Compound	Space group	System	Functional	Result
SrAg2Zn intermetallic	#160	-	DFT (r2SCAN)	electronic DOS in a window of about ±0.2 eV centered on the Fermi energy 0.414 states/eV per atom; mean carrier speed at the Fermi energy 7.907 10⁵ m/s
Nb2TiMoC4	I-4m2	(100) surface, 11.0 Å film	HISS	electronic DOS in a window of about ±0.2 eV centered on the Fermi energy 0.288 states/eV per atom
HfTiMoCu intermetallic	#99	-	hybrid DFT (HSE06)	electronic DOS in a window of about ±0.2 eV centered on the Fermi energy 0.723 states/eV per atom; mean carrier speed at the Fermi energy 4.436 10⁵ m/s
Ti3Mo3Ge2Si	#189	(10-10)-oriented surface, film 12.0 angstroms in thickness	optPBE-vdW	electronic DOS in a window of about ±0.2 eV centered on the Fermi energy 0.822 states/eV per atom